Formula; Case; Method; Remark; e33 [C m⁻²]; e31 [C m⁻²]; e15 [C m⁻²]; Thin-film piezoelectric stress constant e31,f (clamped) [C m⁻²]
magnesium- and vanadium-codoped wurtzite AlN, with 4.17% and 2.08% of cation sites occupied, respectively; σ = 0, monodomain, single SQS configuration, Al45Mg2VN48; DFT-LDA; not checked against measurements; 1.71; -0.66; -0.34; -1.22